DFT results

RbNa2Sc(PO4)2 (space group P-3m1) by HSE → computed band gap 6.2 eV